{"compound": "Zn4In2As3I5", "space_group": "Amm2", "method": "DFT-HSE06", "assured hole Fermi surface complexity factor (HSE06)": 2.5, "assured DOS mass m_d* for holes from HSE06 [m_0]": 1.13, "HSE06 conduction-band complexity factor": 0.9, "HSE06 electron effective mass along the lightest direction [m_0]": 0.15, "largest principal electron effective mass (HSE06) [m_0]": 0.22, "min[E_CB2(k) − E_CB1(k)] for k near the CBM (HSE06) [eV]": 0.93}
{"compound": "Tl8CaO5", "space_group": "R-3m", "system": "carriers: both", "method": "DFT-HSE06", "assured hole Fermi surface complexity factor (HSE06)": 5.6, "minimum same-k energy spacing between the topmost valence band and the next near the valence band maximum in HSE06 [eV]": 0.16, "average effective mass of the heavier carrier (HSE06) [m_0]": 0.97}
{"compound": "Tl6Ge2O7", "space_group": "P-3", "method": "DFT-HSE06", "assured hole Fermi surface complexity factor (HSE06)": 2.1, "assured DOS mass m_d* for holes from HSE06 [m_0]": 1.85, "HSE06 conduction-band complexity factor": 1.1, "HSE06 electron effective mass along the lightest direction [m_0]": 0.33, "largest principal electron effective mass (HSE06) [m_0]": 0.81, "min[E_CB2(k) − E_CB1(k)] for k near the CBM (HSE06) [eV]": 0.33}